one Pt atom on free-standing pristine monolayer 1H-WSe2, at 6% biaxial tension was studied in HSE06+rVV10 on r2SCAN+rVV10 geometries (remark: not checked against measurements), where its barrier to pass through the sheet from its deepest site equals 1.69 eV.